According to DFT-HSE06, VTiO₄ [C2] has a calculated band gap E_g of 1.96 eV. According to DFT-HSE06, C32H22F10N2O6 [P-1] has a calculated band gap E_g of 3.54 eV. At the DFT-r2SCAN level, Ge₅F₁₂ [P2₁/c] shows a calculated band gap E_g of 5.01 eV. At the GW (G0W0@r2SCAN) level, ordered ZnGe₀.₅Si₀.₅As₂ [I4̄] shows a calculated band gap E_g of 1.50 eV.